DFT results

| Compound | Symmetry | Case | Functional | Result |
|---|---|---|---|---|
| BaSe₃ | Pc, No. 7 | - | PBEsol | average electron effective mass 0.16 m₀ |
| Cs₂SCl₄Br₂ | I4/mmm, No. 139 | - | WC | ΔH_f -1.3 eV per atom |
| LiRbSe | P4/nmm, No. 129 | on the lattice of KLiSe | PET-OMat-S (machine-learned potential) | elastic constant C44 10.99 GPa; ν (Hill average) 0.290; longitudinal sound speed in the polycrystalline material 3.682 km/s; transverse sound velocity v_t of the polycrystalline aggregate 2.002 km/s; θ_D from the mean sound velocity 227.6 K |
| Sc2InAlN4 | Pm | +0.5% biaxial strain in the (010) plane | r2SCAN | ΔE vs. the undeformed cell 0.389 meV/atom; avg. in-plane stress (+ = tension) 1.103 GPa |